First-principles data

| formula | space group | system | theory | result |
|---|---|---|---|---|
| WVS2Se2 | P3m1 | - | optB88-vdW | electronic DOS in a window of about ±0.2 eV centered on the Fermi energy 0.568 states/eV per atom |
| rhombohedral Ta₃WB₃ | R3m, no. 160 | at 3 GPa | r²SCAN | unit-cell edge length a 3.203 angstrom; c 30.13 angstrom; mass per unit volume 14.13 g/cm³; average nearest-neighbor distance ⟨d_NN⟩ 2.224 angstrom; shortest B–neighbor distance in the first coordination shell 2.197 angstrom; longest center-to-vertex distance in the B coordination polyhedron 2.460 angstrom |